a-InGaO (In:Ga = 1:5), O vacancy holding one H (charge 0; as H on metal; the missing O was bonded to 3 Ga; nearest metals Ga at 1.7 Å, Ga at 1.8 Å, Ga at 2.2 Å, Ga at 3.4 Å and Ga at 3.5 Å) | HSE06 on r2SCAN geometries (remark: not checked against measurements; a learned potential made the glass; it may ionize in a larger cell; this form is never the stable one in HSE06) | In, Ga and H hyperfine-induced ESR width (SD of the full spectrum about its centre): 379.2 mT | square root of the second central moment of the full EPR spectrum due to In, Ga and H hyperfine interactions without the nucleus contributing most: 32.9 mT | participation ratio P of the spin distribution (~180-atom cell, whole cell = 1): 0.039
In-Ga-Zn oxide (amorphous, 3:2:1 metal atomic ratio), O vacancy (charge +1; the missing O was bonded to 1 In, 2 Ga and 1 Zn; nearest metals In at 2.0 Å, Ga at 2.0 Å, Zn at 2.5 Å, Ga at 2.5 Å and Ga at 3.5 Å) | LAK on r2SCAN geometries (remark: not checked against measurements; a learned potential made the glass; this form is never the stable one in HSE06) | In, Ga and H hyperfine-induced ESR width (SD of the full spectrum about its centre): 170.1 mT | square root of the second central moment of the full EPR spectrum due to In, Ga and H hyperfine interactions without the nucleus contributing most: 26.4 mT | participation ratio P of the spin distribution (~170-atom cell, whole cell = 1): 0.049
In-Ga-Zn oxide (amorphous, 1:3:2 metal atomic ratio), O vacancy (charge +1; the missing O was bonded to 1 In and 3 Ga; nearest metals Ga at 1.6 Å, Ga at 1.8 Å, Ga at 2.3 Å, In at 2.4 Å and Ga at 3.2 Å) | r2SCAN (remark: not checked against measurements; a learned potential made the glass; this form is never the stable one in HSE06) | In, Ga and H hyperfine-induced ESR width (SD of the full spectrum about its centre): 37.2 mT | square root of the second central moment of the full EPR spectrum due to In, Ga and H hyperfine interactions without the nucleus contributing most: 25.4 mT | participation ratio P of the spin distribution (~170-atom cell, whole cell = 1): 0.055
InGaZnO4 in a low-density amorphous state at 5.24 g/cm³, O vacancy (charge +1; the missing O was bonded to 3 In and 1 Zn; nearest metals In at 1.6 Å, In at 2.0 Å, In at 2.8 Å, Zn at 2.8 Å and Zn at 3.3 Å) | HSE06 on r2SCAN geometries (remark: not checked against measurements; a learned potential made the glass; this form is never the stable one in HSE06) | In, Ga and H hyperfine-induced ESR width (SD of the full spectrum about its centre): 252.8 mT | square root of the second central moment of the full EPR spectrum due to In, Ga and H hyperfine interactions without the nucleus contributing most: 147.1 mT | participation ratio P of the spin distribution (~170-atom cell, whole cell = 1): 0.047
a-GaZnO (Ga:Zn = 1:2), interstitial H (charge 0; as H on metal; nearest metals Zn at 1.6 Å, Zn at 1.7 Å, Ga at 2.6 Å, Zn at 2.7 Å and Zn at 2.9 Å) | HSE06 on r2SCAN geometries (remark: not checked against measurements; a learned potential made the glass; the structure isn't a minimum in HSE06; this form is never the stable one in HSE06) | In, Ga and H hyperfine-induced ESR width (SD of the full spectrum about its centre): 7.7 mT | square root of the second central moment of the full EPR spectrum due to In, Ga and H hyperfine interactions without the nucleus contributing most: 1.1 mT | participation ratio P of the spin distribution (~160-atom cell, whole cell = 1): 0.045
a-GaZnO (Ga:Zn = 1:1), O vacancy (charge +1; the missing O was bonded to 1 Ga and 2 Zn; nearest metals Zn at 1.7 Å, Ga at 1.9 Å, Zn at 2.1 Å, Ga at 3.1 Å and Ga at 3.4 Å) | HSE06 on r2SCAN geometries (remark: not checked against measurements; a learned potential made the glass; this form is never the stable one in HSE06) | In, Ga and H hyperfine-induced ESR width (SD of the full spectrum about its centre): 44.7 mT | square root of the second central moment of the full EPR spectrum due to In, Ga and H hyperfine interactions without the nucleus contributing most: 2.4 mT | participation ratio P of the spin distribution (~160-atom cell, whole cell = 1): 0.043
In-Ga-Zn oxide (amorphous, 3:1:1 metal atomic ratio), O vacancy (charge +1; the missing O was bonded to 4 In; nearest metals In at 2.1 Å, In at 2.2 Å, In at 2.6 Å, In at 2.6 Å and In at 3.7 Å) | HSE06 on r2SCAN geometries (remark: not checked against measurements; a learned potential made the glass; it may ionize in a larger cell; this form is never the stable one in HSE06) | In, Ga and H hyperfine-induced ESR width (SD of the full spectrum about its centre): 268.8 mT | square root of the second central moment of the full EPR spectrum due to In, Ga and H hyperfine interactions without the nucleus contributing most: 95.8 mT | participation ratio P of the spin distribution (~170-atom cell, whole cell = 1): 0.065
amorphous In-Zn oxide (In:Zn = 1:3), interstitial H (charge 0; as H on metal; nearest metals Zn at 1.8 Å, Zn at 2.0 Å, In at 2.3 Å, In at 3.0 Å and Zn at 3.1 Å) | LAK on r2SCAN geometries (remark: not checked against measurements; a learned potential made the glass; the structure isn't a minimum in HSE06; this form is never the stable one in HSE06) | In, Ga and H hyperfine-induced ESR width (SD of the full spectrum about its centre): 18.9 mT | square root of the second central moment of the full EPR spectrum due to In, Ga and H hyperfine interactions without the nucleus contributing most: 11.5 mT | participation ratio P of the spin distribution (~150-atom cell, whole cell = 1): 0.046
a-InGaO (In:Ga = 2:1), O vacancy (charge +1; the missing O was bonded to 4 In; nearest metals In at 2.1 Å, In at 2.2 Å, In at 2.3 Å, In at 2.7 Å and Ga at 3.6 Å) | r2SCAN (remark: not checked against measurements; a learned potential made the glass; this form is never the stable one in HSE06) | In, Ga and H hyperfine-induced ESR width (SD of the full spectrum about its centre): 229.5 mT | square root of the second central moment of the full EPR spectrum due to In, Ga and H hyperfine interactions without the nucleus contributing most: 117.9 mT | participation ratio P of the spin distribution (~180-atom cell, whole cell = 1): 0.058
a-Ga2O3, O vacancy (charge +1; the missing O was bonded to 3 Ga; nearest metals Ga at 1.9 Å, Ga at 2.3 Å, Ga at 2.9 Å, Ga at 3.2 Å and Ga at 3.5 Å) | HSE06 on r2SCAN geometries (remark: not checked against measurements; a learned potential made the glass; this form is never the stable one in HSE06) | In, Ga and H hyperfine-induced ESR width (SD of the full spectrum about its centre): 166.4 mT | square root of the second central moment of the full EPR spectrum due to In, Ga and H hyperfine interactions without the nucleus contributing most: 1.9 mT | participation ratio P of the spin distribution (~180-atom cell, whole cell = 1): 0.016
In-Ga-Zn oxide (amorphous, 1:3:6 metal atomic ratio), O vacancy (charge +1; the missing O was bonded to 1 In, 1 Ga and 2 Zn; nearest metals Ga at 1.9 Å, Zn at 2.0 Å, Zn at 2.3 Å, In at 2.8 Å and Ga at 3.5 Å) | r2SCAN (remark: not checked against measurements; a learned potential made the glass; this form is never the stable one in HSE06) | In, Ga and H hyperfine-induced ESR width (SD of the full spectrum about its centre): 40.9 mT | square root of the second central moment of the full EPR spectrum due to In, Ga and H hyperfine interactions without the nucleus contributing most: 9.6 mT | participation ratio P of the spin distribution (~150-atom cell, whole cell = 1): 0.058
amorphous In-Ga-Zn oxide (In:Ga:Zn = 1:2:1), O vacancy holding one H (charge 0; as H on metal; the missing O was bonded to 1 In and 2 Ga; nearest metals Ga at 1.9 Å, In at 2.1 Å, Ga at 2.6 Å, Zn at 2.7 Å and In at 3.3 Å) | LAK on r2SCAN geometries (remark: not checked against measurements; a learned potential made the glass; this form is never the stable one in HSE06) | In, Ga and H hyperfine-induced ESR width (SD of the full spectrum about its centre): 218.8 mT | square root of the second central moment of the full EPR spectrum due to In, Ga and H hyperfine interactions without the nucleus contributing most: 25.1 mT | participation ratio P of the spin distribution (~170-atom cell, whole cell = 1): 0.044